First-principles data

Hf2VN3 (Immm) by HSE06 -> lowest ω_opt(Γ) (< 0 if imaginary) 142.4 1/cm
ZrAuGe2 (P4/nmm), on the lattice of ZrCuGe2 by MACE-MPA-0 (machine-learned potential) -> lowest ω_opt(Γ) (< 0 if imaginary) 13.24 1/cm
ScHfTi2C4 (P2/m) by PBEsol -> lowest ω_opt(Γ) (< 0 if imaginary) 187.7 1/cm, e-ph coupling constant 0.249, electronic mean free path ℓ at 300 K 17.16 nm
MgTeO4 (I-4), lattice parameters set to MgSeO4 values by SevenNet-0 (machine-learned potential) -> lowest ω_opt(Γ) (< 0 if imaginary) 109.7 1/cm
AlAsSiSe (P3m1), +1% strain applied along the [11-20] axis by r²SCAN+D3(BJ) -> lowest ω_opt(Γ) (< 0 if imaginary) 69.48 1/cm
Hg2Be2SSe3 (P3m1), on the lattice of Cd2Be2SSe3 by PET-OMAD-S (machine-learned potential) -> lowest ω_opt(Γ) (< 0 if imaginary) 10.81 1/cm
La3Zn2Ga (P4/mmm), -1.5% biaxial strain parallel to (100) by HSE06 -> lowest ω_opt(Γ) (< 0 if imaginary) 50.16 1/cm
K4Na2AsP (P-6m2) by HSE06 -> lowest ω_opt(Γ) (< 0 if imaginary) 61.59 1/cm
YScOSe2 (P4/nmm) by HSE06 -> lowest ω_opt(Γ) (< 0 if imaginary) 27.90 1/cm
AgCuAl (I4mm) by PBEsol -> lowest ω_opt(Γ) (< 0 if imaginary) 147.8 1/cm
L10 CoPt, +1% strain applied along the [001] axis by MEAM (force field) -> lowest ω_opt(Γ) (< 0 if imaginary) 173.8 1/cm
LiZnSbO4 (I-4) by PET-OMAD-S+D3(BJ) (machine-learned potential) -> lowest ω_opt(Γ) (< 0 if imaginary) 148.6 1/cm, isotropic average of the lattice thermal conductivity tensor at 300 K 3.788 W/m·K, in-plane (⊥ c) lattice thermal conductivity at 300 K 2.930 W/m·K, lattice thermal conductivity κ_L along c at 300 K 5.505 W/m·K, average lattice thermal conductivity of the isotopically pure crystal at 300 K 3.815 W/m·K
In3P2As (C2/m) by PBEsol -> lowest ω_opt(Γ) (< 0 if imaginary) 39.29 1/cm, isotropic average of the lattice thermal conductivity tensor at 300 K 14.42 W/m·K, average lattice thermal conductivity of the isotopically pure crystal at 300 K 14.44 W/m·K
K2NiF4-type C2S, strained +3% in shear between [001] and [100] by rigid-ion Morse (force field) -> lowest ω_opt(Γ) (< 0 if imaginary) 184.6 1/cm
RhCo5 (P4/mmm) by r²SCAN -> lowest ω_opt(Γ) (< 0 if imaginary) 106.1 1/cm
Zr8LiPdAg2 (I4/mmm), +1.5% shear strain between [100] and [001] by PBEsol -> lowest ω_opt(Γ) (< 0 if imaginary) 51.32 1/cm
RbOsF6 (R-3m) by r²SCAN -> lowest ω_opt(Γ) (< 0 if imaginary) -42.75 1/cm
ScZrAg4Ga2 (P-6m2) by PBEsol -> lowest ω_opt(Γ) (< 0 if imaginary) 46.52 1/cm, 300 K lattice-scattering resistivity in the basal plane 23.23 micro-ohm cm, phonon-limited electrical resistivity ρ_c at 300 K 98.88 micro-ohm cm, e-ph coupling constant 0.316, electronic mean free path ℓ at 300 K 7.844 nm
Ta3Ni2 (I4/mmm) by r²SCAN -> lowest ω_opt(Γ) (< 0 if imaginary) 103.0 1/cm
ScNbO4 (scandium niobate) (C2/m) by r²SCAN+D3(BJ)-ATM -> lowest ω_opt(Γ) (< 0 if imaginary) 84.56 1/cm, mean electronic dielectric constant ε_∞ 4.289, directionally averaged long-wavelength refractive index 2.071
InGe2Te3 (P-3m1) by LDA -> lowest ω_opt(Γ) (< 0 if imaginary) 53.62 1/cm
Sc3Se2S2 (C2/m), (001) in-plane biaxial strain of +3%, no out-of-plane cell relaxation by r²SCAN -> lowest ω_opt(Γ) (< 0 if imaginary) 99.47 1/cm
RbK3Na2As2 (P3m1), uniaxial strain ∥ [11-20]: -3%, transverse dimensions constant by HSE06 -> lowest ω_opt(Γ) (< 0 if imaginary) 49.99 1/cm
Ba2LiO3 (Immm) by MACE-MPA-0 (machine-learned potential) -> lowest ω_opt(Γ) (< 0 if imaginary) 62.00 1/cm